Crystal & Space group & System & Theory & Result \\
\hline
Ti$_{3}$CN$_{2}$ & P$\bar{3}$m1 & spin-orbit: if heavy & r2SCAN & ρ(300 K) for 8 nm × 8 nm wire (r2SCAN, SOC-corrected where applicable) 26.8 μΩ·cm \\
Ti$_{3}$ZnN & Cmcm & - & r2SCAN & ρ(300 K) for 8 nm × 8 nm wire (r2SCAN, SOC-corrected where applicable) 28.9 μΩ·cm; r2SCAN Drude scattering time τ of electrons at 300 K, including any SOC correction 10.5 fs; Ziman resistivity ρ$_{e}$-ph at T = 77 K 4.48 μΩ·cm; r2SCAN plasma energy including any spin-orbit correction 3.25 eV; phonon-limited TCR at 300 K (r2SCAN, including any SOC correction) 0.401 % per K; resistivity along the most resistive direction divided by that along the least resistive (r²SCAN, any spin-orbit correction included) 6.02 \\
Ti$_{2}$BC & Cmcm & - & r2SCAN & ρ(300 K) for 8 nm × 8 nm wire (r2SCAN, SOC-corrected where applicable) 25.1 μΩ·cm; r2SCAN Drude scattering time τ of electrons at 300 K, including any SOC correction 16.2 fs; Ziman resistivity ρ$_{e}$-ph at T = 77 K (r²SCAN plus SOC correction, if any) 0.87 μΩ·cm; r2SCAN plasma energy including any spin-orbit correction 3.80 eV; phonon-limited TCR at 300 K (r2SCAN, including any SOC correction) 0.512 % per K; maximum-to-minimum directional resistivity ratio 1.92 \\
ScAg$_{2}$In$_{4}$ & P4/mmm & - & r2SCAN & ρ(300 K) for 8 nm × 8 nm wire (r2SCAN, SOC-corrected where applicable) 36.2 μΩ·cm; r2SCAN Drude scattering time τ of electrons at 300 K, including any SOC correction 11.0 fs; Ziman resistivity ρ$_{e}$-ph at T = 77 K 3.44 μΩ·cm; r2SCAN plasma energy including any spin-orbit correction 5.12 eV; phonon-limited TCR at 300 K (r2SCAN, including any SOC correction) 0.347 % per K; resistivity along the most resistive direction divided by that along the least resistive (r²SCAN, any spin-orbit correction included) 1.18 \\
LaCoSiN & P4/nmm & - & r2SCAN & ρ(300 K) for 8 nm × 8 nm wire (r2SCAN, SOC-corrected where applicable) 61.2 μΩ·cm; r2SCAN Drude scattering time τ of electrons at 300 K, including any SOC correction 11.4 fs; Ziman resistivity ρ$_{e}$-ph at T = 77 K (r²SCAN plus SOC correction, if any) 3.10 μΩ·cm; r2SCAN plasma energy including any spin-orbit correction 3.42 eV; phonon-limited TCR at 300 K (r2SCAN, including any SOC correction) 0.416 % per K; resistivity along the most resistive direction divided by that along the least resistive (r²SCAN, any spin-orbit correction included) 1.19 \\
Zr4Zn2O & P4/mmm & spin-orbit: if heavy & r2SCAN & ρ(300 K) for 8 nm × 8 nm wire (r2SCAN, SOC-corrected where applicable) 52.8 μΩ·cm \\
Zn3GaO4 & I-42m & - & r2SCAN & ρ(300 K) for 8 nm × 8 nm wire (r2SCAN, SOC-corrected where applicable) 52.1 μΩ·cm; r2SCAN Drude scattering time τ of electrons at 300 K, including any SOC correction 16.9 fs; Ziman resistivity ρ$_{e}$-ph at T = 77 K (r²SCAN plus SOC correction, if any) 1.64 μΩ·cm; r2SCAN plasma energy including any spin-orbit correction 3.95 eV; phonon-limited TCR at 300 K (r2SCAN, including any SOC correction) 0.449 % per K; resistivity along the most resistive direction divided by that along the least resistive (r²SCAN, any spin-orbit correction included) 1.05 \\
SrPd & Cmcm & - & r2SCAN & ρ(300 K) for 8 nm × 8 nm wire (r2SCAN, SOC-corrected where applicable) 60.9 μΩ·cm; r2SCAN Drude scattering time τ of electrons at 300 K, including any SOC correction 48.1 fs; Ziman resistivity ρ$_{e}$-ph at T = 77 K (r²SCAN plus SOC correction, if any) 5.80 μΩ·cm; r2SCAN plasma energy including any spin-orbit correction 1.94 eV; phonon-limited TCR at 300 K (r2SCAN, including any SOC correction) 0.342 % per K; maximum-to-minimum directional resistivity ratio 1.62 \\
YPd$_{5}$Al$_{2}$ & I4/mmm & - & r2SCAN & ρ(300 K) for 8 nm × 8 nm wire (r2SCAN, SOC-corrected where applicable) 21.8 μΩ·cm; τ$_{Drude}$(300 K) 32.0 fs; Ziman resistivity ρ$_{e}$-ph at T = 77 K (r²SCAN plus SOC correction, if any) 1.47 μΩ·cm; Drude plasma frequency calculated with r2SCAN 4.07 eV; phonon-limited TCR at 300 K (r2SCAN, including any SOC correction) 0.366 % per K; resistivity along the most resistive direction divided by that along the least resistive (r²SCAN, any spin-orbit correction included) 1.69 \\
ZrAl$_{2}$Si & I$\bar{4}$m2 & - & r2SCAN & ρ(300 K) for 8 nm × 8 nm wire (r2SCAN, SOC-corrected where applicable) 66.6 μΩ·cm; r2SCAN Drude scattering time τ of electrons at 300 K, including any SOC correction 19.3 fs; Ziman resistivity ρ$_{e}$-ph at T = 77 K (r²SCAN plus SOC correction, if any) 4.12 μΩ·cm; r2SCAN plasma energy including any spin-orbit correction 2.74 eV; phonon-limited TCR at 300 K 0.385 % per K; resistivity along the most resistive direction divided by that along the least resistive (r²SCAN, any spin-orbit correction included) 2.18 \\
Y4GeS3 & I4/mmm & - & r2SCAN & ρ(300 K) for 8 nm × 8 nm wire (r2SCAN, SOC-corrected where applicable) 36.8 μΩ·cm; r2SCAN Drude scattering time τ of electrons at 300 K, including any SOC correction 10.9 fs; Ziman resistivity ρ$_{e}$-ph at T = 77 K (r²SCAN plus SOC correction, if any) 2.94 μΩ·cm; r2SCAN plasma energy including any spin-orbit correction 4.65 eV; phonon-limited TCR at 300 K (r2SCAN, including any SOC correction) 0.369 % per K; maximum-to-minimum directional resistivity ratio 1.07 \\
Ti$_{2}$SiN & P6$_{3}$/mmc & - & r2SCAN & ρ(300 K) for 8 nm × 8 nm wire (r2SCAN, SOC-corrected where applicable) 17.5 μΩ·cm; r2SCAN Drude scattering time τ of electrons at 300 K, including any SOC correction 15.4 fs; Ziman resistivity ρ$_{e}$-ph at T = 77 K (r²SCAN plus SOC correction, if any) 1.14 μΩ·cm; r2SCAN plasma energy including any spin-orbit correction 4.94 eV; phonon-limited TCR at 300 K 0.434 % per K; resistivity along the most resistive direction divided by that along the least resistive (r²SCAN, any spin-orbit correction included) 4.53 \\
Sc3Mg13 & Amm2 & - & r2SCAN & ρ(300 K) for 8 nm × 8 nm wire (r2SCAN, SOC-corrected where applicable) 47.4 μΩ·cm; r2SCAN Drude scattering time τ of electrons at 300 K, including any SOC correction 15.4 fs; Ziman resistivity ρ$_{e}$-ph at T = 77 K (r²SCAN plus SOC correction, if any) 4.55 μΩ·cm; r2SCAN plasma energy including any spin-orbit correction 3.12 eV; phonon-limited TCR at 300 K (r2SCAN, including any SOC correction) 0.372 % per K; maximum-to-minimum directional resistivity ratio 2.04 \\
Sc3GeS2 & Immm & - & r2SCAN & ρ(300 K) for 8 nm × 8 nm wire (r2SCAN, SOC-corrected where applicable) 30.1 μΩ·cm; r2SCAN Drude scattering time τ of electrons at 300 K, including any SOC correction 15.3 fs; Ziman resistivity ρ$_{e}$-ph at T = 77 K (r²SCAN plus SOC correction, if any) 1.77 μΩ·cm; r2SCAN plasma energy including any spin-orbit correction 4.14 eV; phonon-limited TCR at 300 K (r2SCAN, including any SOC correction) 0.393 % per K; resistivity along the most resistive direction divided by that along the least resistive (r²SCAN, any spin-orbit correction included) 1.19 \\
Nb$_{3}$GeC & Cmcm & - & r2SCAN & ρ(300 K) for 8 nm × 8 nm wire (r2SCAN, SOC-corrected where applicable) 36.9 μΩ·cm; r2SCAN Drude scattering time τ of electrons at 300 K, including any SOC correction 8.4 fs; Ziman resistivity ρ$_{e}$-ph at T = 77 K (r²SCAN plus SOC correction, if any) 5.46 μΩ·cm; r2SCAN plasma energy including any spin-orbit correction 3.52 eV; phonon-limited TCR at 300 K (r2SCAN, including any SOC correction) 0.398 % per K; maximum-to-minimum directional resistivity ratio 2.58 \\
ZrNbSi & Pnma & - & r2SCAN & ρ(300 K) for 8 nm × 8 nm wire (r2SCAN, SOC-corrected where applicable) 38.9 μΩ·cm; r2SCAN Drude scattering time τ of electrons at 300 K, including any SOC correction 14.0 fs; Ziman resistivity ρ$_{e}$-ph at T = 77 K 4.24 μΩ·cm; r2SCAN plasma energy including any spin-orbit correction 3.03 eV; phonon-limited TCR at 300 K (r2SCAN, including any SOC correction) 0.388 % per K; resistivity along the most resistive direction divided by that along the least resistive (r²SCAN, any spin-orbit correction included) 2.24 \\
Sr3Ni6Si2P4 & Immm & - & r2SCAN & ρ(300 K) for 8 nm × 8 nm wire (r2SCAN, SOC-corrected where applicable) 37.1 μΩ·cm; r2SCAN Drude scattering time τ of electrons at 300 K, including any SOC correction 7.6 fs; Ziman resistivity ρ$_{e}$-ph at T = 77 K (r²SCAN plus SOC correction, if any) 8.14 μΩ·cm; Drude plasma frequency calculated with r2SCAN 3.63 eV; phonon-limited TCR at 300 K (r2SCAN, including any SOC correction) 0.367 % per K; resistivity along the most resistive direction divided by that along the least resistive (r²SCAN, any spin-orbit correction included) 3.01 \\
CaZrAs$_{2}$ & R$\bar{3}$m & - & r2SCAN & ρ(300 K) for 8 nm × 8 nm wire (r2SCAN, SOC-corrected where applicable) 113.4 μΩ·cm; r2SCAN Drude scattering time τ of electrons at 300 K, including any SOC correction 22.3 fs; Ziman resistivity ρ$_{e}$-ph at T = 77 K 7.06 μΩ·cm; r2SCAN plasma energy including any spin-orbit correction 2.11 eV; phonon-limited TCR at 300 K (r2SCAN, including any SOC correction) 0.365 % per K; resistivity along the most resistive direction divided by that along the least resistive (r²SCAN, any spin-orbit correction included) 1.36 \\
inverse perovskite La$_{3}$InO & - & spin-orbit: if heavy & r2SCAN & ρ(300 K) for 8 nm × 8 nm wire (r2SCAN, SOC-corrected where applicable) 40.0 μΩ·cm \\
Na$_{6}$Ag$_{7}$ & R$\bar{3}$m & - & r2SCAN & ρ(300 K) for 8 nm × 8 nm wire (r2SCAN, SOC-corrected where applicable) 19.6 μΩ·cm; τ$_{Drude}$(300 K) 22.2 fs; Ziman resistivity ρ$_{e}$-ph at T = 77 K (r²SCAN plus SOC correction, if any) 1.50 μΩ·cm; Drude plasma frequency calculated with r2SCAN 5.53 eV; phonon-limited TCR at 300 K (r2SCAN, including any SOC correction) 0.345 % per K; resistivity along the most resistive direction divided by that along the least resistive (r²SCAN, any spin-orbit correction included) 1.74 \\
Sc$_{3}$InN$_{2}$ & P6$_{3}$/mmc & - & r2SCAN & ρ(300 K) for 8 nm × 8 nm wire (r2SCAN, SOC-corrected where applicable) 21.5 μΩ·cm; r2SCAN Drude scattering time τ of electrons at 300 K, including any SOC correction 16.3 fs; Ziman resistivity ρ$_{e}$-ph at T = 77 K (r²SCAN plus SOC correction, if any) 2.33 μΩ·cm; r2SCAN plasma energy including any spin-orbit correction 4.11 eV; phonon-limited TCR at 300 K 0.405 % per K; resistivity along the most resistive direction divided by that along the least resistive (r²SCAN, any spin-orbit correction included) 15.43 \\
Zr2Ni3 & Fdd2 & - & r2SCAN & ρ(300 K) for 8 nm × 8 nm wire (r2SCAN, SOC-corrected where applicable) 99.9 μΩ·cm; r2SCAN Drude scattering time τ of electrons at 300 K, including any SOC correction 10.4 fs; Ziman resistivity ρ$_{e}$-ph at T = 77 K (r²SCAN plus SOC correction, if any) 15.95 μΩ·cm; r2SCAN plasma energy including any spin-orbit correction 2.22 eV; phonon-limited TCR at 300 K 0.358 % per K; resistivity along the most resistive direction divided by that along the least resistive (r²SCAN, any spin-orbit correction included) 1.64 \\
Li5MgIn2 & R-3m & spin-orbit: if heavy & r2SCAN & ρ(300 K) for 8 nm × 8 nm wire (r2SCAN, SOC-corrected where applicable) 23.2 μΩ·cm \\
Ti$_{4}$CO & I4$_{1}$md & - & r2SCAN & ρ(300 K) for 8 nm × 8 nm wire (r2SCAN, SOC-corrected where applicable) 33.1 μΩ·cm; r2SCAN Drude scattering time τ of electrons at 300 K, including any SOC correction 17.7 fs; Ziman resistivity ρ$_{e}$-ph at T = 77 K (r²SCAN plus SOC correction, if any) 2.73 μΩ·cm; Drude plasma frequency calculated with r2SCAN 2.72 eV; phonon-limited TCR at 300 K (r2SCAN, including any SOC correction) 0.444 % per K; resistivity along the most resistive direction divided by that along the least resistive (r²SCAN, any spin-orbit correction included) 2.32 \\